Computed values

Q: What does r2SCAN give for AuYSi2 (space group No. 11)?
A: The plasma frequency ω_p is 2.78 eV, the rms electron group velocity at E_F is 5.79 ×10⁵ m/s, the ρ_0 × λ is 39.6 ×10⁻¹⁶ Ω m², the smallest principal plasma frequency is 2.22 eV, the max. plasma freq. is 3.44 eV and the resistivity–mean free path product along the best axis is 27.8 ×10⁻¹⁶ Ω m².

Task: estimate the r2SCAN result for AlIrNb (space group No. 189).
Answer: niobium 4d occupation number per atom 4.2, occupied Nb 4d band centre relative to E_F -2.93 eV, iridium 5d occupation number per atom 7.9, occupied Ir 5d band centre relative to E_F -3.74 eV, aluminum 3p occupation number per atom 2.3 and occupied Al 3p band centre relative to E_F -3.88 eV

Task: estimate the r2SCAN+rVV10 result for Pt3Ba8S (space group No. 166).
Answer: computed band gap E_g 0.00 eV

Q: What does r2SCAN give for RbVO2(SeO4)·3H2O (space group No. 4)?
A: The modulus of the vanadium nuclear quadrupole coupling e²Qq/h is 8.92 MHz, the highest nuclear quadrupole resonance frequency of vanadium is 1.77 MHz, the EFG V_zz (Se) is -6.55 ×10²¹ V/m² and the EFG asymmetry (Se) is 0.26.

Task: estimate the r2SCAN result for Fe6MnGe (space group No. 187).
Answer: C_abs/V of a small sphere in water (400–700 nm) 12 μm²/μm³ and C_abs/V of a small sphere in water (700–1350 nm) 4.6 μm²/μm³

Q: What does r2SCAN+rVV10 give for C6H12O (space group No. 7)?
A: The elastic stiffness C46 is -1.2 GPa.

Q: What does r2SCAN give for CuPd6Cr2 (space group No. 69)?
A: The chromium 3d occupation number per atom is 4.8, the occupied Cr 3d band centre relative to E_F is -1.95 eV, the palladium 4d occupation number per atom is 9.3, the occupied Pd 4d band centre relative to E_F is -2.87 eV, the copper 3d occupation number per atom is 9.7 and the occupied Cu 3d band centre relative to E_F is -2.43 eV.

Q: What does r2SCAN give for Sn3IrSr (space group No. 107)?
A: The average Bader volume of Sr is 20.4 Å3, the average Bader volume of Ir is 28.3 Å3 and the average Bader volume of Sn is 26.8 Å3.

Q: What does r2SCAN give for SnCdCs2F6 (space group No. 123)?
A: The effective hole mass parallel to the ab plane is 0.31 mₑ and the hole effective mass along c is 5.7 mₑ.

Q: What does r2SCAN+rVV10 give for GaCeBa2S5 (space group No. 36)?
A: The hole eff. mass (a direction) is 23 mₑ.

Q: What does r2SCAN+rVV10 give for PmNd2Na3Te6 (space group No. 12)?
A: The VB1–VB2 splitting is 0.00 eV.

Q: What does r2SCAN+rVV10 give for RhSr4I3 (space group No. 13)?
A: The enthalpy of formation is -1.16 eV atom⁻¹.

Task: estimate the r2SCAN result for Rb2Cu(H2P2O7)2·2H2O (space group No. 2).
Answer: Pugh ratio (K/G) 1.74, longitudinal speed of sound 3.53 km/s, transverse sound velocity 2.01 km/s, average speed of sound 2.24 km/s, Debye temperature 289 K and κ_min 0.79 W/mK

Q: What does r2SCAN+rVV10 give for CuPrSrSe3 (space group No. 62)?
A: The bulk elastic modulus is 51 GPa.

Task: estimate the r2SCAN result for In3RuBa (space group No. 221).
Answer: G 33.0 GPa, tensile modulus 84.9 GPa, Poisson's ratio (μ) 0.29, density ρ 6.94 g/cc, B 66.0 GPa and A_U 3.3

Q: What does r2SCAN+rVV10 shifted to the HSE06 gap give for AmNa3I6 (space group No. 5)?
A: The refractive index (589 nm, 53° from c) is 1.62, the refractive index at 589 nm in a direction 18° from the b axis is 2.00 and the refractive index at 589 nm in a direction 29° from the a axis is 2.04.

Task: estimate the r2SCAN result for Sn2Pd8Ti (space group No. 12).
Answer: absorptive part ε_2 of the interband dielectric function averaged from 800 to 2500 nm 46

Task: estimate the r2SCAN result for OsNa6O6 (space group No. 148).
Answer: density-of-states mass of conduction electrons 11 mₑ, N_c at 300 K 9.5e+20 cm^-3, CB1–CB2 separation within the CBM spin channel 0.54 eV, hole mass 8.8 mₑ, effective hole mass for density of states calculations 11 mₑ and hole effective density of states (Nv) at 300 K 9.3e+20 cm^-3

Task: estimate the r2SCAN result for Ti3NbB4 (space group Pm).
Answer: ε″ (interband, 0.5 eV) 30, ε″ (interband, 0.75 eV) 17, ε″ (interband, 1 eV) 14, ε″ (interband, 1.25 eV) 15, ε″ (interband, 1.5 eV) 18 and ε″ (interband, 2 eV) 20

Q: What does r2SCAN give for GaNb4C3 (space group No. 194)?
A: The carbon 2p occupation number per atom is 3.2 and the occupied C 2p band centre relative to E_F is -4.77 eV.

Task: estimate the r2SCAN result for Au4Ca3P2 (space group No. 12).
Answer: plasma frequency ω_p 3.90 eV, rms electron group velocity at E_F 8.75 ×10⁵ m/s, ρ_0 × λ 28.9 ×10⁻¹⁶ Ω m², smallest principal plasma frequency 0.82 eV, max. plasma freq. 5.06 eV and resistivity–mean free path product along the best axis 17.2 ×10⁻¹⁶ Ω m²

Q: What does HSE06 give for Au2Pd8Ge (space group No. 12)?
A: The computed band gap E_g is 0.00 eV.

Q: What does r2SCAN give for SnAgPt2 (space group No. 123)?
A: The ε″ (interband, 3 eV) is 14 and the ε″ (interband, 5 eV) is 7.7.

Task: estimate the r2SCAN result for RbSb2C2O4F5 (space group No. 19).
Answer: volume per atom 16.0 Å³/atom